Calculated properties

Within PBE+D3(BJ), a 2D form of Bi4SeTe5 (space group P2/m, #10) (1 monolayer) (remark: doubtful) is found to have a cleavage energy of 0.40 J/m^2.